B_i in amorphous Ta₄₀W₃₅Si₂₅ (seeded in the largest open-volume sites and relaxed, site-averaged) was studied in DFT-r2SCAN (remark: not checked against measurements; a learned potential made the glass; the glass settled further at some sites), where its heat of solution relative to bulk B equals -0.53 eV.
Within r²SCAN ΔSCF on r²SCAN+rVV10 geometries, a Ti atom (bonded to 4 I, and to 3 O of the surface) of intact adsorbed TiI4 on clean (0001)-oriented α-Al₂O₃ surface (coverage 0.73 × 10¹⁴ cm⁻²) (remark: not checked against measurements; partly dissociated, with a bond stretched by over 18%; at best metastable, as a reacted form is lower; less sure for a transition metal in a compound) is found to have an initial-state part of the Ti 2p3/2 shift (relative to Ti bonded to 4 I in gaseous titanium tetraiodide) of 0.59 eV.
Co_3 cluster on the clean m-ZrO₂(1̄11) surface (minimum-energy configuration found, non-reacted with the surface) was studied in rev-vdW-DF2 (remark: the same calculation in r2SCAN+rVV10 missed its lab check), where its energy per atom relative to the bulk metal equals 2.08 eV and its E_bind per atom, free-atom reference (positive = stable) equals 3.09 eV.
CH₃CH(CH₃)OH* dissociation to CH₃C(CH₃)OH* + H* on CH₂CHCH₂/Rh(111) with 3.0 CH₂CHCH₂ species/nm² (lateral cell area: 1.01 nm²) was studied in harmonic transition-state theory on RPBE//rev-vdW-DF2 (remark: may be too fast, as any rise to the separated fragments isn't counted; the reactant is unbound in this method, so this means little), where its log10 of the forward rate constant in s⁻¹ at 200 °C equals -5.6, its log10 of the forward rate constant in s⁻¹ at 300 °C equals -2.6 and its log10 of the forward rate constant in s⁻¹ at 400 °C equals -0.5.